Calculated properties

At the transition-state theory on optB88-vdW//r2SCAN+rVV10 (no better than guessing on published processes) level, the initial uptake of bis(cyclopentadienyl)dimethylhafnium with no inhibitor on amorphous Si3N4 (4.3 NH2 and 4.3 NH per nm²) relative to amorphous SiO2 (4.1 OH per nm²) (precursor pressure at the surface 10 Pa) (remark: r2SCAN+rVV10 missed its lab check on sticking probabilities; first steps on ideal surfaces, not a film's selectivity; one patch of a glass that a learned potential made; the slab has a lower form; this approach missed its lab check on selectivity) shows a log10[uptake rate on Si3N4 / uptake rate on SiO2] at 150 °C of -7.0, a log10[uptake rate on Si3N4 / uptake rate on SiO2] at 250 °C of -7.0 and a log10[uptake rate on Si3N4 / uptake rate on SiO2] at 350 °C of -7.0.